formula	space group	system	theory	calculated band gap [eV]
W2Co2NiRh	No. 5	+0.8% biaxial strain in the (001) plane	HSE06 hybrid DFT	0.00